Calculated properties

At the r2SCAN+rVV10 level, wurtzite-stannite copper cadmium tin sulphide shows a max. principal κL (300 K, BTE, r2SCAN) of 6.19 W/mK. At the r2SCAN level, osmium germanide (Os3Ge7) (space group Im-3m) shows a photon-energy span of the hyperbolic band of 0.00 eV, a CIELAB chroma C*ab of 6, a CIE 1976 lightness (L*) of 66.1, a color coordinate a* of 2, a CIE 1976 colour parameter b* of -6 and a lowest principal plasma energy of 2.87 eV.